Simulation summary

PBEsol gives hexagonal Rh₃Al₅ (space group P-6m2) an electron-phonon resistivity at 300 K of 12.2 μΩ·cm.
PBEsol gives hexagonal TiPdSi (space group P6₃mc) an electron-phonon resistivity at 300 K of 48.1 μΩ·cm.
r²SCAN gives rhombohedral LaYSeS (space group R3m) an electron-phonon resistivity at 300 K of 33.9 μΩ·cm.
PBEsol predicts that trigonal NbMoAs₂ (space group P3m1) has an electron-phonon resistivity at 300 K of 42.1 μΩ·cm.
PBEsol gives cubic Rh₃Al (space group Pm-3m) an electron-phonon resistivity at 300 K of 20.6 μΩ·cm.
PBEsol predicts that tetragonal YTiPt (space group P4/nmm) (constrained to the YScPt lattice) has an electron-phonon resistivity at 300 K of 61.5 μΩ·cm.
r²SCAN predicts that cubic ScIr₂In (space group Fm-3m) has an electron-phonon resistivity at 300 K of 7.7 μΩ·cm.
PBEsol gives hexagonal Zr₄InO₂Se (space group P-6m2) an electron-phonon resistivity at 300 K of 119.1 μΩ·cm.